Calculations on Pb2Sn3O8 (C2/m) with DFT-PBEsol yield an electron effective mass of 0.39 m_e.
Calculations on Ac2Lu4O8IBr (I4/mmm) with DFT-r2SCAN yield an electron effective mass of 0.34 m_e.